First-principles data

compound & symmetry & theory & remark & enthalpy of mixing ΔH_mix from the C2/m end members Au8Ga2Sb and Ag8Ga2Sb [meV/atom] \\
\hline
Ag2Au6Ga2Sb & Cm & LDA & doubtful & -20.66 \\